Computed values

HSE06+D3 run on RhTeBr [No. 12], ultrathin sheet, 2-layer finished: mean distance to the nearest neighbour = 2.584 Å, height between the outermost atoms = 8.997 Å, mean spacing of the layers = 6.075 Å
HSE06 hybrid DFT run on SrCaCr2O8 [I-4m2], (100) surface, 11.1 Å film finished: mean distance to the nearest neighbour = 1.760 Å, distance between the film's outermost nuclei = 10.02 Å, shortest distance between two atoms = 1.590 Å
DFT (PBEsol) run on Ag4Cu, thin (001)-oriented layer, approximately 11 Å in thickness, {103}-oriented in the parent tetragonal frame, palladium in place of the outermost silver finished: mean distance to the nearest neighbour = 2.633 Å, height between the outermost atoms = 9.703 Å, distance from a replaced site to the nearest atom of the rest of the film = 2.708 Å
DFT (PBEsol) run on CoPd2Ni4(11-20) slab [No. 160], 3.9 Å thick film finished: mean distance to the nearest neighbour = 2.375 Å, distance between the film's outermost nuclei = 2.744 Å, shortest distance between two atoms = 2.206 Å
r2SCAN meta-GGA run on Hf6In2S(1 1 1) slab [No. 225], 15.8 Å thick film finished: mean distance to the nearest neighbour = 2.631 Å, distance between the film's outermost nuclei = 13.41 Å, shortest distance between two atoms = 2.432 Å
HSE06 hybrid DFT run on sodium peroxide (NaO) [No. 194], (11-20) face, 3.7 Å thick film finished: mean distance to the nearest neighbour = 1.857 Å, distance between the film's outermost nuclei = 2.277 Å, shortest distance between two atoms = 1.494 Å
DFT (PBEsol) run on LiCaSb(0 0 1) slab [No. 62], 16.4 Å thick film finished: mean distance to the nearest neighbour = 2.873 Å, distance between the film's outermost nuclei = 15.11 Å, shortest distance between two atoms = 2.713 Å
r2SCAN meta-GGA run on Pd4Cu3In2(0 1 0) slab [No. 12], 4.0 Å thick film finished: mean distance to the nearest neighbour = 2.602 Å, distance between the film's outermost nuclei = 2.471 Å, shortest distance between two atoms = 2.487 Å
DFT (PBEsol) run on Heusler DyPd2Sn(1 1 0) slab, 9.5 Å thick film finished: mean distance to the nearest neighbour = 2.774 Å, distance between the film's outermost nuclei = 7.882 Å, shortest distance between two atoms = 2.749 Å
r2SCAN meta-GGA run on Pt2CuIn4(11-20) slab [No. 166], 10.7 Å thick film finished: mean distance to the nearest neighbour = 2.651 Å, distance between the film's outermost nuclei = 8.845 Å, shortest distance between two atoms = 2.557 Å
r2SCAN meta-GGA run on AuSn(1 0 0) slab [No. 62], 4.3 Å thick film finished: mean distance to the nearest neighbour = 2.735 Å, distance between the film's outermost nuclei = 2.571 Å, shortest distance between two atoms = 2.735 Å
DFT (PBEsol) run on Zr3Cr2N5(1 0 0) slab [No. 12], 8.8 Å thick film finished: mean distance to the nearest neighbour = 2.057 Å, distance between the film's outermost nuclei = 7.685 Å, shortest distance between two atoms = 1.960 Å